First-principles data

* Pd4AsSe7(1 0 -1) surface (P21), slab: large: DFT (r2SCAN) r²SCAN adsorption energy of H -0.16 eV, r²SCAN adsorption energy of S -0.24 eV, r²SCAN adsorption energy difference ΔE_H* − ΔE_S* 0.08 eV
* BeZnSi2As4 (P-42c): hybrid DFT (HSE06) calculated min. direct gap 1.58 eV, calculated band gap with SOC 1.18 eV
* V2CN (R-3m): DFT (r2SCAN) E_form -0.87 eV per atom
* Mg7Cd3O10 (P4/mmm): DFT (r2SCAN) incompressibility 153 GPa
* CaCu16Be7Ge8Te32 (P-4): HSEsol calculated band gap Eg 0.78 eV
* double perovskite Ba2NiMoO6: DFT (r2SCAN) E_form -2.52 eV per atom
* YIrO4 (P21/c): hybrid DFT (HSE06) calculated min. direct gap 1.30 eV
* Mg11Cd6Zn12SnSe30 (P1): HSEsol ρ 4.66 g/cm3
* Ta(SeO3)F3 (R-3): vdW-DF-cx ρ 5.06 g/cm3, energy above the lowest-energy combination of other phases 38 meV per atom
* Cd2BeTe2I2 (C2): r2SCAN+rVV10 shear modulus of elasticity 13 GPa, Young's modulus 34 GPa
* K4SnS4 (P-421c): r2SCAN+rVV10 volume per atom 30.3 Å³/atom
* NaNdGa4Se8 (Fddd): r2SCAN+rVV10 ρ 5.09 g/cm3, energy above the lowest-energy combination of other phases 1 meV per atom
* Ti5Fe2Ru8Sn2Si3 (R-3m), (11-26) surface: r2SCAN+rVV10 surface energy σ 2.89 J/m^2
* Cs2RbYH5F (I4mm), (112) surface: DFT (r2SCAN) surface energy σ 0.26 J/m^2
* Mg38GeO40 (P2/m): DFT (r2SCAN) volume per atom 9.4 Å³/atom
* La2OTe2 (Ibam): DFT (r2SCAN) shear modulus of elasticity 24 GPa, Young's modulus 64 GPa